First-principles data

crystal, system, theory, remark, "solute binding energy relative to a substitutional site in bulk WSi2, negative if bound [eV]"
Mo substituting for Si at the (112)[1-10] symmetric tilt grain boundary in C11b WSi2, "substituting on the most compressed Si site, one solute atom per 0.82 nm²", r²SCAN, not checked against measurements, -0.49